Simulation summary

According to PBEsol, NaBaAgTiS₄ in I4̄, no. 82 has a softest optical mode frequency at q = 0 (negative if unstable) of 38.06 cm-1.
According to LAK, wolframite-type GaTaO4 in P2/c has an optical transition energy (median) of 9.082 eV.